DFT results

CuLaS2 [Pnma] | HSE06 | calculated E_g^dir 2.68 eV | calculated energy gap including spin-orbit interaction 2.63 eV
Bi4I [C2/m] | r2SCAN+rVV10 (remark: metallic, and in good metals electrons carry most of the heat) | bulk modulus divided by modulus of rigidity 2.57 | longitudinal acoustic velocity 2.29 km s⁻¹ | transverse sound velocity 1.16 km s⁻¹ | mean sound velocity v_m 1.30 km s⁻¹ | characteristic Debye temperature Θ 116 K | minimum lattice thermal conductivity 0.23 W/m·K
SnKCsO3 [Cmcm] | r²SCAN | average volume of cesium atoms by Bader partitioning 35.6 Å³ | average volume of potassium atoms by Bader partitioning 18.6 Å³ | average volume of tin atoms by Bader partitioning 12.2 Å³ | average volume of oxygen atoms by Bader partitioning 17.5 Å³
CoBa2F6 [P-1] | r2SCAN+U | elastic constant C11 104 GPa | elastic constant C12 54.9 GPa | elastic constant C13 55.2 GPa | elastic constant C22 104 GPa | elastic constant C23 55.2 GPa | elastic constant C33 93.1 GPa
Pt2PdSrGe2 [P-3m1] | r²SCAN | E_f -0.77 eV per atom
(NH4)2Nd2(CO3)(C2O4)3·2H2O [P-1] | r2SCAN+rVV10 | average volume of nitrogen atoms by Bader partitioning 15.0 Å³ | average volume of hydrogen atoms by Bader partitioning 2.3 Å³ | average volume of neodymium atoms by Bader partitioning 15.6 Å³ | average volume of carbon atoms by Bader partitioning 4.7 Å³ | average volume of oxygen atoms by Bader partitioning 15.8 Å³
Sr2PtAs3 [Fmmm] | r2SCAN+rVV10 | interband part of Im ε(ω) at a photon energy of 3 eV 13 | interband part of Im ε(ω) at a photon energy of 5 eV 7.1
Pt5Rh6Co [Immm] | r²SCAN | mean atoms-in-molecules (AIM) charge on Co 0.62 e | mean atoms-in-molecules (AIM) charge on Rh 0.11 e | mean atoms-in-molecules (AIM) charge on Pt -0.26 e